DFT results

Ti2Sn (P63/mmc), Bi substituting for Ti (11-fold site), 1 in 24 by vdW-DF3-opt2 → average DOS within approximately ±0.4 eV of the Fermi level 0.993 states/eV per atom
MgAu6 (P4/mmm, no. 123) by r2SCAN → average DOS within approximately ±0.4 eV of the Fermi level 0.266 states/eV per atom